Relaxed structures from a DFT study of these cases:
- a 2-atom Nb cluster on bare wurtzite ZnO(10-10)
- a single Nb adatom on bare wurtzite ZnO(10-10)
- a 3-atom Nb cluster on bare wurtzite ZnO(10-10)
- a 4-atom Nb cluster on bare wurtzite ZnO(10-10)
- a 5-atom Nb cluster on bare wurtzite ZnO(10-10)
- a 6-atom Nb cluster on bare wurtzite ZnO(10-10)

They can include metastable forms and reference structures, such as a clean host or a free molecule. Learned potentials proposed many of the starting structures, and made any amorphous part.

A slab (Nb6O64Zn64), relaxed in r2SCAN+rVV10 with the first 64 atoms held:
134
Lattice="12.9027 0 0 0 10.3924 0 0 0 27.8" pbc="T T F"
O 1.607 1.972 2
O 4.833 1.972 2
O 8.059 1.972 2
O 11.284 1.972 2
O 1.607 7.168 2
O 4.833 7.168 2
O 8.059 7.168 2
O 11.284 7.168 2
Zn 1.607 0.163 2.344
Zn 4.833 0.163 2.344
Zn 8.059 0.163 2.344
Zn 11.284 0.163 2.344
Zn 1.607 5.359 2.344
Zn 4.833 5.359 2.344
Zn 8.059 5.359 2.344
Zn 11.284 5.359 2.344
Zn 3.22 2.578 2.815
Zn 6.446 2.578 2.815
Zn 9.671 2.578 2.815
Zn 12.897 2.578 2.815
Zn 3.22 7.774 2.815
Zn 6.446 7.774 2.815
Zn 9.671 7.774 2.815
Zn 12.897 7.774 2.815
O 3.22 4.541 2.964
O 6.446 4.541 2.964
O 9.671 4.541 2.964
O 12.897 4.541 2.964
O 3.22 9.737 2.964
O 6.446 9.737 2.964
O 9.671 9.737 2.964
O 12.897 9.737 2.964
O 3.22 1.941 4.765
O 6.446 1.941 4.765
O 9.671 1.941 4.765
O 12.897 1.941 4.765
O 3.22 7.137 4.765
O 6.446 7.137 4.765
O 9.671 7.137 4.765
O 12.897 7.137 4.765
Zn 3.22 5.179 4.878
Zn 6.446 5.179 4.878
Zn 9.671 5.179 4.878
Zn 12.897 5.179 4.878
Zn 3.22 10.376 4.878
Zn 6.446 10.376 4.878
Zn 9.671 10.376 4.878
Zn 12.897 10.376 4.878
Zn 1.607 2.556 5.675
Zn 4.833 2.556 5.675
Zn 8.059 2.556 5.675
Zn 11.284 2.556 5.675
Zn 1.607 7.752 5.675
Zn 4.833 7.752 5.675
Zn 8.059 7.752 5.675
Zn 11.284 7.752 5.675
O 1.607 4.53 5.758
O 4.833 4.53 5.758
O 8.059 4.53 5.758
O 11.284 4.53 5.758
O 1.607 9.726 5.758
O 4.833 9.726 5.758
O 8.059 9.726 5.758
O 11.284 9.726 5.758
Zn 11.333 0.034 7.546
O 1.655 1.927 7.527
O 11.284 7.105 7.537
Zn 7.968 0.006 7.577
O 4.814 1.956 7.623
O 8.035 1.972 7.592
O 11.268 1.986 7.553
Zn 8.013 5.158 7.625
Zn 11.271 5.153 7.613
O 1.614 7.144 7.585
O 4.841 7.143 7.608
O 8.043 7.129 7.58
Zn 1.698 10.356 7.589
Zn 4.831 5.142 7.681
Zn 1.639 5.172 7.652
Zn 4.825 10.369 7.679
O 9.67 9.622 8.214
Zn 0.04 2.73 8.284
O 0.022 9.625 8.352
Zn 6.436 2.607 8.546
Zn 9.648 2.638 8.503
Zn 12.859 7.649 8.526
Zn 9.697 7.67 8.474
Zn 3.214 7.773 8.501
Zn 6.461 7.776 8.513
Zn 3.17 2.556 8.598
O 3.216 4.534 8.609
O 6.461 4.579 8.65
O 9.651 4.599 8.572
O 12.877 4.655 8.589
O 6.458 9.758 8.64
O 3.213 9.749 8.665
Zn 9.658 10.278 9.931
Zn 0.187 0.086 10.007
O 0.158 1.99 10.046
O 9.803 1.797 10.254
Zn 9.651 5.325 10.403
O 3.158 7.144 10.444
O 3.089 1.951 10.536
O 6.367 2.022 10.471
O 6.562 7.184 10.482
O 12.748 7.151 10.465
O 9.78 7.304 10.466
Zn 3.211 0.002 10.626
Zn 6.439 0.052 10.565
Zn 3.129 5.123 10.576
Zn 6.565 5.163 10.608
Zn 12.838 5.157 10.574
Zn 11.527 2.499 11.039
Zn 4.692 2.824 11.045
Zn 4.84 7.878 10.999
Zn 1.502 7.875 11.057
Zn 8.141 8.074 11.107
O 11.325 10.073 11.077
O 4.858 4.653 11.328
O 4.85 9.71 11.35
O 8.269 9.98 11.323
O 11.117 4.447 11.424
O 1.519 4.483 11.376
O 1.43 9.757 11.422
O 8.232 4.548 11.518
Zn 1.387 2.559 11.575
Zn 7.722 2.595 11.713
Zn 11.301 7.999 11.672
Nb 9.777 0.964 12.36
Nb 12.567 0.078 12.645
Nb 9.856 3.551 12.886
Nb 12.121 2.35 13.745
Nb 10.937 10.26 14.62
Nb 9.904 1.871 14.99

A slab (Nb6O64Zn64, net moment 0.1 μB), relaxed in r2SCAN+rVV10 with the first 64 atoms held:
134
Lattice="12.9027 0 0 0 10.3924 0 0 0 27.8" pbc="T T F"
O 1.607 1.972 2
O 4.833 1.972 2
O 8.059 1.972 2
O 11.284 1.972 2
O 1.607 7.168 2
O 4.833 7.168 2
O 8.059 7.168 2
O 11.284 7.168 2
Zn 1.607 0.163 2.344
Zn 4.833 0.163 2.344
Zn 8.059 0.163 2.344
Zn 11.284 0.163 2.344
Zn 1.607 5.359 2.344
Zn 4.833 5.359 2.344
Zn 8.059 5.359 2.344
Zn 11.284 5.359 2.344
Zn 3.22 2.578 2.815
Zn 6.446 2.578 2.815
Zn 9.671 2.578 2.815
Zn 12.897 2.578 2.815
Zn 3.22 7.774 2.815
Zn 6.446 7.774 2.815
Zn 9.671 7.774 2.815
Zn 12.897 7.774 2.815
O 3.22 4.541 2.964
O 6.446 4.541 2.964
O 9.671 4.541 2.964
O 12.897 4.541 2.964
O 3.22 9.737 2.964
O 6.446 9.737 2.964
O 9.671 9.737 2.964
O 12.897 9.737 2.964
O 3.22 1.941 4.765
O 6.446 1.941 4.765
O 9.671 1.941 4.765
O 12.897 1.941 4.765
O 3.22 7.137 4.765
O 6.446 7.137 4.765
O 9.671 7.137 4.765
O 12.897 7.137 4.765
Zn 3.22 5.179 4.878
Zn 6.446 5.179 4.878
Zn 9.671 5.179 4.878
Zn 12.897 5.179 4.878
Zn 3.22 10.376 4.878
Zn 6.446 10.376 4.878
Zn 9.671 10.376 4.878
Zn 12.897 10.376 4.878
Zn 1.607 2.556 5.675
Zn 4.833 2.556 5.675
Zn 8.059 2.556 5.675
Zn 11.284 2.556 5.675
Zn 1.607 7.752 5.675
Zn 4.833 7.752 5.675
Zn 8.059 7.752 5.675
Zn 11.284 7.752 5.675
O 1.607 4.53 5.758
O 4.833 4.53 5.758
O 8.059 4.53 5.758
O 11.284 4.53 5.758
O 1.607 9.726 5.758
O 4.833 9.726 5.758
O 8.059 9.726 5.758
O 11.284 9.726 5.758
O 8.055 1.935 7.532
O 11.32 1.914 7.521
O 1.636 1.92 7.558
O 4.822 1.919 7.552
Zn 4.794 5.156 7.638
Zn 8.041 5.186 7.615
Zn 11.295 5.179 7.62
O 1.607 7.112 7.578
O 4.837 7.135 7.584
O 11.275 7.144 7.58
O 8.051 7.15 7.575
Zn 1.626 10.337 7.638
Zn 11.288 10.339 7.627
Zn 8.064 10.359 7.627
Zn 1.597 5.132 7.66
Zn 4.844 10.338 7.65
Zn 9.697 2.675 8.271
Zn 0.014 2.602 8.389
Zn 6.437 2.612 8.38
Zn 3.233 2.545 8.492
Zn 9.659 7.728 8.486
Zn 12.9 7.72 8.478
Zn 3.215 7.771 8.467
Zn 6.444 7.776 8.476
O 3.205 4.515 8.599
O 6.443 4.577 8.566
O 9.666 4.623 8.592
O 12.855 4.557 8.629
O 3.231 9.735 8.605
O 6.482 9.738 8.614
O 9.672 9.695 8.592
O 12.891 9.689 8.565
O 9.744 1.966 10.062
O 0.087 1.926 10.247
O 6.435 1.958 10.244
Zn 9.698 0.051 10.382
O 3.267 1.934 10.431
Zn 6.392 5.22 10.449
O 3.222 7.105 10.387
O 12.844 7.073 10.434
O 6.509 7.199 10.439
Zn 0.131 10.373 10.408
Zn 6.396 0.029 10.494
Zn 3.18 5.134 10.546
Zn 9.666 5.178 10.492
O 9.628 7.177 10.477
Zn 12.799 5.082 10.583
Zn 3.246 10.354 10.563
Zn 8.142 2.522 10.966
Zn 1.64 2.735 11.04
Zn 1.594 7.874 11.024
Zn 4.817 7.924 11.025
Zn 11.349 2.436 11.116
Zn 4.897 2.763 11.059
Zn 11.278 7.935 11.056
Zn 8.052 8.094 11.12
O 1.543 4.552 11.388
O 4.84 4.594 11.37
O 8.017 4.554 11.381
O 1.619 9.697 11.37
O 4.874 9.739 11.396
O 11.328 9.811 11.425
O 11.133 4.404 11.598
O 8.115 9.978 11.582
Nb 11.171 0.643 13.104
Nb 8.703 0.97 13.178
Nb 7.975 3.724 13.248
Nb 10.438 3.425 13.373
Nb 10.454 1.424 15.385
Nb 8.609 2.651 15.458

A slab (Nb6O64Zn64, net moment 2 μB), relaxed in r2SCAN+rVV10 with the first 64 atoms held:
134
Lattice="12.9027 0 0 0 10.3924 0 0 0 27.8" pbc="T T F"
O 1.607 1.972 2
O 4.833 1.972 2
O 8.059 1.972 2
O 11.284 1.972 2
O 1.607 7.168 2
O 4.833 7.168 2
O 8.059 7.168 2
O 11.284 7.168 2
Zn 1.607 0.163 2.344
Zn 4.833 0.163 2.344
Zn 8.059 0.163 2.344
Zn 11.284 0.163 2.344
Zn 1.607 5.359 2.344
Zn 4.833 5.359 2.344
Zn 8.059 5.359 2.344
Zn 11.284 5.359 2.344
Zn 3.22 2.578 2.815
Zn 6.446 2.578 2.815
Zn 9.671 2.578 2.815
Zn 12.897 2.578 2.815
Zn 3.22 7.774 2.815
Zn 6.446 7.774 2.815
Zn 9.671 7.774 2.815
Zn 12.897 7.774 2.815
O 3.22 4.541 2.964
O 6.446 4.541 2.964
O 9.671 4.541 2.964
O 12.897 4.541 2.964
O 3.22 9.737 2.964
O 6.446 9.737 2.964
O 9.671 9.737 2.964
O 12.897 9.737 2.964
O 3.22 1.941 4.765
O 6.446 1.941 4.765
O 9.671 1.941 4.765
O 12.897 1.941 4.765
O 3.22 7.137 4.765
O 6.446 7.137 4.765
O 9.671 7.137 4.765
O 12.897 7.137 4.765
Zn 3.22 5.179 4.878
Zn 6.446 5.179 4.878
Zn 9.671 5.179 4.878
Zn 12.897 5.179 4.878
Zn 3.22 10.376 4.878
Zn 6.446 10.376 4.878
Zn 9.671 10.376 4.878
Zn 12.897 10.376 4.878
Zn 1.607 2.556 5.675
Zn 4.833 2.556 5.675
Zn 8.059 2.556 5.675
Zn 11.284 2.556 5.675
Zn 1.607 7.752 5.675
Zn 4.833 7.752 5.675
Zn 8.059 7.752 5.675
Zn 11.284 7.752 5.675
O 1.607 4.53 5.758
O 4.833 4.53 5.758
O 8.059 4.53 5.758
O 11.284 4.53 5.758
O 1.607 9.726 5.758
O 4.833 9.726 5.758
O 8.059 9.726 5.758
O 11.284 9.726 5.758
O 4.83 1.932 7.544
O 1.578 7.121 7.546
O 4.839 7.134 7.525
O 8.091 7.136 7.549
O 11.284 1.932 7.586
O 1.611 1.953 7.578
O 8.057 1.956 7.577
Zn 1.573 5.154 7.633
Zn 4.831 5.178 7.612
Zn 8.07 5.174 7.622
O 11.283 7.159 7.619
Zn 1.569 10.376 7.607
Zn 4.833 10.363 7.605
Zn 8.121 10.374 7.616
Zn 11.261 5.181 7.652
Zn 11.303 10.332 7.658
Zn 3.215 7.765 8.421
Zn 6.455 7.808 8.416
Zn 6.41 2.534 8.496
Zn 0.001 2.583 8.473
Zn 3.258 2.563 8.492
Zn 9.665 2.567 8.483
O 3.216 4.518 8.492
O 6.451 4.501 8.507
Zn 9.639 7.786 8.55
O 3.198 9.734 8.466
O 6.47 9.77 8.46
O 9.645 4.541 8.614
O 12.87 4.546 8.587
Zn 0.03 7.742 8.553
O 0.019 9.723 8.602
O 9.692 9.757 8.593
O 3.232 7.094 10.224
O 6.438 7.114 10.205
Zn 6.39 5.185 10.316
Zn 3.193 10.367 10.295
Zn 6.588 10.361 10.328
O 0.027 1.893 10.4
O 3.285 1.924 10.374
O 6.391 1.948 10.399
O 9.629 1.948 10.431
Zn 3.143 5.146 10.358
Zn 9.668 5.228 10.507
Zn 12.864 5.181 10.539
O 0.081 7.164 10.49
O 9.611 7.174 10.463
Zn 0.019 10.299 10.515
Zn 9.668 10.312 10.564
Zn 1.672 2.709 11.003
Zn 7.991 2.713 11.047
Zn 11.303 2.718 10.971
Zn 11.289 7.906 11.04
O 4.868 9.649 11.022
O 1.598 4.535 11.316
O 4.788 4.46 11.258
O 11.238 4.533 11.342
Zn 4.842 7.547 11.292
O 8.039 9.691 11.323
O 11.318 9.742 11.365
O 1.709 9.756 11.42
O 7.976 4.602 11.467
Zn 1.775 7.517 11.5
Zn 7.916 7.782 11.476
Zn 4.825 2.369 11.667
Nb 4.867 9.746 12.966
Nb 4.888 5.276 13.094
Nb 7.303 5.592 13.213
Nb 2.418 9.448 13.276
Nb 3.557 7.33 13.809
Nb 6.254 7.668 13.771

A slab (Nb6O64Zn64), relaxed in r2SCAN+rVV10 with the first 64 atoms held:
134
Lattice="12.9027 0 0 0 10.3924 0 0 0 27.8" pbc="T T F"
O 1.607 1.972 2
O 4.833 1.972 2
O 8.059 1.972 2
O 11.284 1.972 2
O 1.607 7.168 2
O 4.833 7.168 2
O 8.059 7.168 2
O 11.284 7.168 2
Zn 1.607 0.163 2.344
Zn 4.833 0.163 2.344
Zn 8.059 0.163 2.344
Zn 11.284 0.163 2.344
Zn 1.607 5.359 2.344
Zn 4.833 5.359 2.344
Zn 8.059 5.359 2.344
Zn 11.284 5.359 2.344
Zn 3.22 2.578 2.815
Zn 6.446 2.578 2.815
Zn 9.671 2.578 2.815
Zn 12.897 2.578 2.815
Zn 3.22 7.774 2.815
Zn 6.446 7.774 2.815
Zn 9.671 7.774 2.815
Zn 12.897 7.774 2.815
O 3.22 4.541 2.964
O 6.446 4.541 2.964
O 9.671 4.541 2.964
O 12.897 4.541 2.964
O 3.22 9.737 2.964
O 6.446 9.737 2.964
O 9.671 9.737 2.964
O 12.897 9.737 2.964
O 3.22 1.941 4.765
O 6.446 1.941 4.765
O 9.671 1.941 4.765
O 12.897 1.941 4.765
O 3.22 7.137 4.765
O 6.446 7.137 4.765
O 9.671 7.137 4.765
O 12.897 7.137 4.765
Zn 3.22 5.179 4.878
Zn 6.446 5.179 4.878
Zn 9.671 5.179 4.878
Zn 12.897 5.179 4.878
Zn 3.22 10.376 4.878
Zn 6.446 10.376 4.878
Zn 9.671 10.376 4.878
Zn 12.897 10.376 4.878
Zn 1.607 2.556 5.675
Zn 4.833 2.556 5.675
Zn 8.059 2.556 5.675
Zn 11.284 2.556 5.675
Zn 1.607 7.752 5.675
Zn 4.833 7.752 5.675
Zn 8.059 7.752 5.675
Zn 11.284 7.752 5.675
O 1.607 4.53 5.758
O 4.833 4.53 5.758
O 8.059 4.53 5.758
O 11.284 4.53 5.758
O 1.607 9.726 5.758
O 4.833 9.726 5.758
O 8.059 9.726 5.758
O 11.284 9.726 5.758
O 1.667 7.117 7.528
O 4.84 1.93 7.599
O 8.021 1.917 7.572
O 11.303 1.922 7.566
O 1.625 1.954 7.589
Zn 1.64 5.15 7.639
Zn 7.974 5.2 7.581
Zn 11.336 5.217 7.569
O 4.818 7.162 7.622
O 8.021 7.166 7.59
O 11.248 7.175 7.563
Zn 8.001 10.339 7.616
Zn 1.684 10.377 7.606
Zn 11.271 10.356 7.589
Zn 4.834 5.176 7.661
Zn 4.827 10.334 7.68
O 9.665 4.468 8.303
Zn 0.038 7.811 8.3
Zn 9.662 2.517 8.386
Zn 12.901 2.6 8.433
Zn 3.237 2.595 8.492
Zn 6.442 2.586 8.502
Zn 6.432 7.809 8.532
Zn 9.629 7.795 8.491
O 0.006 9.777 8.498
O 12.885 4.546 8.555
O 3.227 4.562 8.634
O 6.463 4.562 8.649
Zn 3.184 7.764 8.562
O 9.665 9.766 8.569
O 3.204 9.746 8.672
O 6.459 9.78 8.682
Zn 9.676 5.08 10.057
O 0.13 7.152 10.107
Zn 0.074 0.104 10.251
Zn 9.591 0.13 10.328
O 9.725 7.022 10.312
O 3.195 1.941 10.436
O 12.849 2.035 10.42
O 9.688 2.072 10.403
Zn 0.019 5.226 10.418
O 6.527 1.977 10.477
O 3.09 7.202 10.517
O 6.362 7.235 10.457
Zn 3.224 5.218 10.578
Zn 6.469 5.26 10.562
Zn 3.172 10.359 10.608
Zn 6.508 10.382 10.612
Zn 1.615 2.816 11.05
Zn 4.838 2.75 11.014
Zn 11.453 7.679 10.984
Zn 8.07 2.9 11.092
Zn 11.286 2.908 11.097
Zn 4.709 8.005 11.077
O 1.552 4.635 11.417
O 4.868 4.575 11.353
O 8.249 4.762 11.417
O 11.176 4.789 11.388
O 4.848 9.829 11.418
O 11.257 9.757 11.402
Zn 1.471 7.67 11.517
O 1.436 9.885 11.538
O 8.248 9.82 11.573
Zn 7.677 7.798 11.715
Nb 9.687 6.326 12.476
Nb 9.805 8.956 12.782
Nb 12.745 9.373 12.842
Nb 12.147 6.909 13.466
Nb 10.157 7.198 14.992
Nb 11.305 9.213 15.009

A slab (Nb6O64Zn64), relaxed in r2SCAN+rVV10 with the first 64 atoms held:
134
Lattice="12.9027 0 0 0 10.3924 0 0 0 27.8" pbc="T T F"
O 1.607 1.972 2
O 4.833 1.972 2
O 8.059 1.972 2
O 11.284 1.972 2
O 1.607 7.168 2
O 4.833 7.168 2
O 8.059 7.168 2
O 11.284 7.168 2
Zn 1.607 0.163 2.344
Zn 4.833 0.163 2.344
Zn 8.059 0.163 2.344
Zn 11.284 0.163 2.344
Zn 1.607 5.359 2.344
Zn 4.833 5.359 2.344
Zn 8.059 5.359 2.344
Zn 11.284 5.359 2.344
Zn 3.22 2.578 2.815
Zn 6.446 2.578 2.815
Zn 9.671 2.578 2.815
Zn 12.897 2.578 2.815
Zn 3.22 7.774 2.815
Zn 6.446 7.774 2.815
Zn 9.671 7.774 2.815
Zn 12.897 7.774 2.815
O 3.22 4.541 2.964
O 6.446 4.541 2.964
O 9.671 4.541 2.964
O 12.897 4.541 2.964
O 3.22 9.737 2.964
O 6.446 9.737 2.964
O 9.671 9.737 2.964
O 12.897 9.737 2.964
O 3.22 1.941 4.765
O 6.446 1.941 4.765
O 9.671 1.941 4.765
O 12.897 1.941 4.765
O 3.22 7.137 4.765
O 6.446 7.137 4.765
O 9.671 7.137 4.765
O 12.897 7.137 4.765
Zn 3.22 5.179 4.878
Zn 6.446 5.179 4.878
Zn 9.671 5.179 4.878
Zn 12.897 5.179 4.878
Zn 3.22 10.376 4.878
Zn 6.446 10.376 4.878
Zn 9.671 10.376 4.878
Zn 12.897 10.376 4.878
Zn 1.607 2.556 5.675
Zn 4.833 2.556 5.675
Zn 8.059 2.556 5.675
Zn 11.284 2.556 5.675
Zn 1.607 7.752 5.675
Zn 4.833 7.752 5.675
Zn 8.059 7.752 5.675
Zn 11.284 7.752 5.675
O 1.607 4.53 5.758
O 4.833 4.53 5.758
O 8.059 4.53 5.758
O 11.284 4.53 5.758
O 1.607 9.726 5.758
O 4.833 9.726 5.758
O 8.059 9.726 5.758
O 11.284 9.726 5.758
O 8 1.879 7.515
O 11.337 1.944 7.545
O 11.302 7.144 7.54
O 1.56 1.937 7.567
O 4.819 1.924 7.559
Zn 1.57 5.192 7.649
Zn 4.822 5.181 7.637
Zn 8.033 5.174 7.621
Zn 11.248 5.181 7.635
O 8.014 7.139 7.567
O 1.595 7.18 7.643
O 4.845 7.163 7.604
Zn 7.985 10.315 7.596
Zn 11.448 10.386 7.563
Zn 4.836 10.345 7.655
Zn 1.668 10.351 7.658
O 9.752 9.762 8.218
Zn 9.644 2.478 8.34
Zn 3.205 2.616 8.415
O 9.636 4.403 8.41
Zn 9.634 7.768 8.428
Zn 6.449 2.573 8.48
Zn 12.871 2.611 8.528
O 6.438 4.538 8.541
O 3.197 4.581 8.54
O 12.852 4.589 8.613
Zn 6.451 7.692 8.623
Zn 3.25 7.766 8.563
Zn 12.841 7.752 8.556
O 0.049 9.723 8.6
O 6.435 9.69 8.625
O 3.261 9.75 8.683
Zn 9.643 0.134 9.985
O 10.013 6.536 10.019
O 6.5 1.921 10.306
O 3.035 2.015 10.279
O 9.635 1.993 10.268
Zn 9.603 4.646 10.345
O 12.812 1.932 10.434
O 8.908 8.759 10.365
Zn 6.434 4.892 10.499
Zn 3.245 5.102 10.509
Zn 12.738 5.217 10.523
O 6.53 6.913 10.486
O 3.276 7.121 10.48
Zn 0.092 10.381 10.475
Zn 6.509 10.388 10.474
Zn 3.099 0.071 10.564
O 12.657 7.244 10.576
Zn 1.489 2.891 10.96
Zn 1.558 7.788 11.058
Zn 4.789 2.462 11.154
Nb 10.655 7.862 11.194
O 11.19 9.797 11.197
O 4.801 4.345 11.317
O 1.522 4.712 11.3
O 8.034 4.189 11.436
O 1.588 9.635 11.373
Zn 11.18 2.391 11.486
O 11.246 4.338 11.479
Zn 4.859 7.586 11.521
Zn 8.072 2.139 11.649
Nb 7.626 8.193 11.693
O 4.552 0.579 11.925
Zn 8.256 5.571 12.761
Nb 5.615 9.76 12.908
Nb 10.179 10.308 12.948
Zn 10.808 5.531 12.992
Nb 7.891 0.036 13.615
Nb 9.435 7.778 13.567

A slab (Nb6O64Zn64, net moment 2 μB), relaxed in PBEsol with the first 64 atoms held:
134
Lattice="12.9027 0 0 0 10.3924 0 0 0 27.8" pbc="T T F"
O 1.607 1.972 2
O 4.833 1.972 2
O 8.059 1.972 2
O 11.284 1.972 2
O 1.607 7.168 2
O 4.833 7.168 2
O 8.059 7.168 2
O 11.284 7.168 2
Zn 1.607 0.163 2.344
Zn 4.833 0.163 2.344
Zn 8.059 0.163 2.344
Zn 11.284 0.163 2.344
Zn 1.607 5.359 2.344
Zn 4.833 5.359 2.344
Zn 8.059 5.359 2.344
Zn 11.284 5.359 2.344
Zn 3.22 2.578 2.815
Zn 6.446 2.578 2.815
Zn 9.671 2.578 2.815
Zn 12.897 2.578 2.815
Zn 3.22 7.774 2.815
Zn 6.446 7.774 2.815
Zn 9.671 7.774 2.815
Zn 12.897 7.774 2.815
O 3.22 4.541 2.964
O 6.446 4.541 2.964
O 9.671 4.541 2.964
O 12.897 4.541 2.964
O 3.22 9.737 2.964
O 6.446 9.737 2.964
O 9.671 9.737 2.964
O 12.897 9.737 2.964
O 3.22 1.941 4.765
O 6.446 1.941 4.765
O 9.671 1.941 4.765
O 12.897 1.941 4.765
O 3.22 7.137 4.765
O 6.446 7.137 4.765
O 9.671 7.137 4.765
O 12.897 7.137 4.765
Zn 3.22 5.179 4.878
Zn 6.446 5.179 4.878
Zn 9.671 5.179 4.878
Zn 12.897 5.179 4.878
Zn 3.22 10.376 4.878
Zn 6.446 10.376 4.878
Zn 9.671 10.376 4.878
Zn 12.897 10.376 4.878
Zn 1.607 2.556 5.675
Zn 4.833 2.556 5.675
Zn 8.059 2.556 5.675
Zn 11.284 2.556 5.675
Zn 1.607 7.752 5.675
Zn 4.833 7.752 5.675
Zn 8.059 7.752 5.675
Zn 11.284 7.752 5.675
O 1.607 4.53 5.758
O 4.833 4.53 5.758
O 8.059 4.53 5.758
O 11.284 4.53 5.758
O 1.607 9.726 5.758
O 4.833 9.726 5.758
O 8.059 9.726 5.758
O 11.284 9.726 5.758
O 4.839 7.134 7.531
O 4.833 1.939 7.556
O 11.283 1.933 7.591
O 1.608 1.953 7.582
O 8.057 1.96 7.584
Zn 1.572 5.156 7.634
Zn 4.83 5.175 7.617
Zn 8.07 5.172 7.626
O 1.576 7.124 7.553
O 8.092 7.136 7.555
O 11.285 7.158 7.625
Zn 1.568 10.375 7.609
Zn 4.836 10.367 7.607
Zn 8.122 10.376 7.617
Zn 11.263 5.18 7.654
Zn 11.301 10.332 7.66
Zn 3.213 7.769 8.42
Zn 6.457 7.809 8.417
Zn 6.415 2.541 8.508
Zn 3.25 2.564 8.495
Zn 9.667 2.571 8.492
Zn 12.9 2.585 8.478
O 3.213 4.522 8.509
O 6.451 4.511 8.534
O 3.199 9.739 8.479
O 6.472 9.774 8.475
O 9.646 4.546 8.628
O 12.872 4.55 8.603
Zn 0.028 7.745 8.562
Zn 9.643 7.787 8.553
O 0.019 9.727 8.616
O 9.691 9.76 8.609
O 3.228 7.101 10.232
O 6.44 7.132 10.219
Zn 6.388 5.2 10.345
Zn 3.178 10.371 10.31
Zn 6.611 10.36 10.342
O 0.025 1.901 10.416
O 3.266 1.927 10.39
O 6.401 1.948 10.421
O 9.63 1.949 10.446
Zn 3.132 5.152 10.372
Zn 9.678 5.233 10.521
O 0.085 7.167 10.509
O 9.614 7.179 10.478
Zn 0.01 10.312 10.526
Zn 12.861 5.185 10.555
Zn 9.672 10.317 10.58
Zn 1.659 2.744 11.005
Zn 8 2.742 11.045
Zn 11.301 2.738 10.97
Zn 11.292 7.925 11.033
O 4.87 9.663 11.025
O 4.778 4.44 11.274
Zn 4.834 7.555 11.289
O 11.24 4.545 11.377
O 1.596 4.562 11.365
O 8.048 9.702 11.369
O 1.702 9.762 11.45
O 11.319 9.754 11.397
O 7.978 4.622 11.506
Zn 1.774 7.517 11.516
Zn 7.929 7.791 11.478
Zn 4.816 2.365 11.637
Nb 4.867 9.749 12.955
Nb 4.881 5.324 13.067
Nb 7.278 5.626 13.213
Nb 2.426 9.445 13.28
Nb 6.256 7.694 13.733
Nb 3.55 7.36 13.791

A slab (Nb6O64Zn64, net moment 2 μB), relaxed in rev-vdW-DF2 with the first 64 atoms held:
134
Lattice="12.9027 0 0 0 10.3924 0 0 0 27.8" pbc="T T F"
O 1.607 1.972 2
O 4.833 1.972 2
O 8.059 1.972 2
O 11.284 1.972 2
O 1.607 7.168 2
O 4.833 7.168 2
O 8.059 7.168 2
O 11.284 7.168 2
Zn 1.607 0.163 2.344
Zn 4.833 0.163 2.344
Zn 8.059 0.163 2.344
Zn 11.284 0.163 2.344
Zn 1.607 5.359 2.344
Zn 4.833 5.359 2.344
Zn 8.059 5.359 2.344
Zn 11.284 5.359 2.344
Zn 3.22 2.578 2.815
Zn 6.446 2.578 2.815
Zn 9.671 2.578 2.815
Zn 12.897 2.578 2.815
Zn 3.22 7.774 2.815
Zn 6.446 7.774 2.815
Zn 9.671 7.774 2.815
Zn 12.897 7.774 2.815
O 3.22 4.541 2.964
O 6.446 4.541 2.964
O 9.671 4.541 2.964
O 12.897 4.541 2.964
O 3.22 9.737 2.964
O 6.446 9.737 2.964
O 9.671 9.737 2.964
O 12.897 9.737 2.964
O 3.22 1.941 4.765
O 6.446 1.941 4.765
O 9.671 1.941 4.765
O 12.897 1.941 4.765
O 3.22 7.137 4.765
O 6.446 7.137 4.765
O 9.671 7.137 4.765
O 12.897 7.137 4.765
Zn 3.22 5.179 4.878
Zn 6.446 5.179 4.878
Zn 9.671 5.179 4.878
Zn 12.897 5.179 4.878
Zn 3.22 10.376 4.878
Zn 6.446 10.376 4.878
Zn 9.671 10.376 4.878
Zn 12.897 10.376 4.878
Zn 1.607 2.556 5.675
Zn 4.833 2.556 5.675
Zn 8.059 2.556 5.675
Zn 11.284 2.556 5.675
Zn 1.607 7.752 5.675
Zn 4.833 7.752 5.675
Zn 8.059 7.752 5.675
Zn 11.284 7.752 5.675
O 1.607 4.53 5.758
O 4.833 4.53 5.758
O 8.059 4.53 5.758
O 11.284 4.53 5.758
O 1.607 9.726 5.758
O 4.833 9.726 5.758
O 8.059 9.726 5.758
O 11.284 9.726 5.758
O 4.832 1.937 7.573
O 11.283 1.934 7.614
O 1.607 1.953 7.603
O 8.056 1.958 7.605
Zn 4.832 5.166 7.636
Zn 8.076 5.162 7.649
O 1.577 7.126 7.576
O 4.839 7.136 7.554
O 8.091 7.138 7.579
O 11.284 7.161 7.649
Zn 1.565 10.364 7.633
Zn 4.837 10.355 7.628
Zn 8.121 10.363 7.643
Zn 1.569 5.146 7.657
Zn 11.265 5.172 7.682
Zn 11.3 10.322 7.69
Zn 12.901 2.571 8.541
Zn 3.214 7.748 8.489
Zn 6.455 7.787 8.488
O 3.2 9.733 8.527
O 6.469 9.767 8.531
Zn 3.252 2.549 8.552
Zn 6.412 2.523 8.567
Zn 9.665 2.556 8.551
O 3.214 4.521 8.555
O 6.453 4.506 8.575
Zn 0.029 7.733 8.621
Zn 9.641 7.774 8.614
O 9.648 4.545 8.686
O 12.873 4.55 8.665
O 0.02 9.729 8.679
O 9.689 9.761 8.671
O 3.227 7.103 10.323
O 6.44 7.13 10.312
Zn 3.143 5.136 10.432
Zn 6.401 5.185 10.398
Zn 6.598 10.342 10.413
Zn 3.179 10.361 10.367
O 0.029 1.902 10.495
O 3.275 1.93 10.46
O 6.385 1.944 10.494
O 9.627 1.95 10.523
Zn 9.677 5.22 10.597
Zn 12.863 5.173 10.637
O 0.084 7.168 10.585
O 9.61 7.177 10.557
Zn 0.017 10.299 10.611
Zn 9.668 10.306 10.667
Zn 1.67 2.723 11.149
Zn 11.3 2.713 11.122
Zn 7.986 2.701 11.189
Zn 11.289 7.905 11.181
O 4.856 9.668 11.16
O 4.794 4.47 11.38
Zn 4.836 7.54 11.412
O 11.238 4.542 11.496
O 1.61 4.564 11.472
O 8.036 9.709 11.479
O 11.323 9.755 11.517
O 7.966 4.611 11.611
Zn 1.771 7.487 11.644
Zn 7.928 7.781 11.616
O 1.721 9.785 11.572
Zn 4.816 2.34 11.795
Nb 4.866 9.741 13.102
Nb 4.883 5.28 13.211
Nb 7.303 5.584 13.358
Nb 2.404 9.445 13.417
Nb 3.54 7.331 13.939
Nb 6.256 7.674 13.897
